Computed values

| Crystal | Space group | Case | Method | Remark | Result |
|---|---|---|---|---|---|
| eta-Hf₃N₂ | R3̄m, rhombohedral | - | r2SCAN+D3(BJ) | - | mean density of states in a window of roughly ±0.2 eV centred on E_F 0.250 states/eV per atom |
| MnRuBi4 | P2/m | - | vdW-DF-cx | not the ground state | mean density of states in a window of roughly ±0.2 eV centred on E_F 0.621 states/eV per atom; spin polarization P close to the Fermi level -42.96 %; largest atomic spin magnetic moment 2.605 μ_B |
| TaPt | Amm2, orthorhombic | keeping the MoPt lattice | r2SCAN+rVV10 | - | mean density of states in a window of roughly ±0.2 eV centred on E_F 0.877 states/eV per atom |
| Y₃Ir₂Au | P4/mmm, tetragonal | - | WC | - | mean density of states in a window of roughly ±0.2 eV centred on E_F 0.564 states/eV per atom |
| Mo₂SnC | P6̄m2, hexagonal | - | hybrid DFT (HSE06) | - | mean density of states in a window of roughly ±0.2 eV centred on E_F 0.569 states/eV per atom; average Fermi velocity 5.519 10⁵ m/s; Voigt–Reuss–Hill shear modulus 108.8 GPa; Young's modulus (Voigt–Reuss–Hill average) 279.1 GPa; c11 340.0 GPa; c12 157.0 GPa |
| Hf₂TiMnAl₃ | P6mm, hexagonal | +1% [112̄0] uniaxial strain | DFT (r2SCAN) | doubtful | mean density of states in a window of roughly ±0.2 eV centred on E_F 0.461 states/eV per atom; spin polarization P close to the Fermi level 38.11 %; largest atomic spin magnetic moment 3.427 μ_B; energy difference ΔE with respect to the unstrained lattice 0.934 meV per atom; σ (uniaxial, tension positive) 1.724 GPa |
| Y₆Al₂C | Fm3̄m, cubic | - | LAK | - | mean density of states in a window of roughly ±0.2 eV centred on E_F 0.731 states/eV per atom |
| La₂CoNiO₆ | R3̄, rhombohedral | - | AM05 | - | mean density of states in a window of roughly ±0.2 eV centred on E_F 0.649 states/eV per atom; spin polarization P close to the Fermi level -57.52 %; largest atomic spin magnetic moment 0.966 μ_B |